Calculations on CuNb₂ (0 0 1) (P4/nmm, #129) (9.0 Å thick film) with r2SCAN yield an electron work function of 3.58 eV.
Calculations on Al₆Co₅Cu (0 1 0) (Cmmm, #65) (12.1 Å thick film) with vdW-DF2 yield a net magnetic moment μ of 0.00 μB/atom.
Calculations on AuInLaPd (R3m, #160) with HSE06 yield a density of states within about 0.2 eV of the Fermi energy of 0.544 states/eV per atom and a Fermi-surface average of vF of 5.860 10⁵ m/s.
Calculations on MoTa₂Ti (0 1 0) (Immm, #71) (6.9 Å thick film) with MS-B86bl (remark: doubtful: it includes the strain energy of another functional's geometry) yield a surface energy of 2.42 J m-2.
With r2SCAN, we obtain for Co3Ni (P63/mmc) an a-axis lattice constant of 4.949 Å and a unit-cell parameter c of 3.997 Å.
With r2SCAN, we obtain for SrPb2Sn3Se9 (C2) (remark: doubtful: it includes the strain energy of another functional's geometry) a heat of formation of -0.53 eV/atom.
With MACE-MPA-0 (machine-learned potential), we obtain for TiNb3Al8 (Cm) a vt (polycrystal) of 4.039 km/s and a Debye temperature from elastic constants of 531.1 K.
Calculations on a (001)-cut slab of BaMgS₂ (slab thickness of about 9 Å, surface indexed in the ordered cell) with HSE06 yield a calculated electronic band gap of 3.17 eV.
With r2SCAN+SOC, we obtain for IrMnP₂Sr (1 0 0) (I4̄m2, #119) (3.9 Å thick film) (remark: doubtful: it includes the strain energy of another functional's geometry) a surface energy of 0.87 J m-2.
Calculations on a (110)-cut slab of GeMnRhTi (about 13 Å thick, with lead in place of the outermost germanium) with HSEsol yield a calculated electronic band gap of 0.00 eV.
Calculations on Zr4AuIn3 (P4/mmm) with r2SCAN yield a density of states within about 0.4 eV of the Fermi energy of 0.621 states/eV per atom.
Calculations on Bi replacing Zn (Bi_Zn) (site 1 of 5) in MgSeTe₅Zn₅ (P1, #1) (1 out of 10) with HSE06 (remark: doubtful: it includes the strain energy of another functional's geometry) yield an energy of substitution of 2.57 eV.
Calculations on AgCa₂GaN (P2₁/m, #11) with MACE-MPA-0 (machine-learned potential) yield a volume per atom of 20.1 Å3/atom.
Calculations on Mo replacing Nb (Mo_Nb) in NbV₂ (Fd3̄m, #227) (1 out of 8) with MS-B86bl (remark: doubtful: it includes the strain energy of another functional's geometry) yield an energy of substitution of 0.05 eV.
With optB88-vdW, we obtain for Cu₂GaY₂ (1 1 0) (Cmmm, #65) (11.6 Å thick film) an electron work function of 2.59 eV.
With optB88-vdW, we obtain for Cl substituting for O (site 3 of 4) in SrZrGe2O7 (C2) (1 in 21) a calculated largest energy gap near the Fermi level of 2.354 eV and a calculated energy gap between occupied and unoccupied states of 0.431 eV.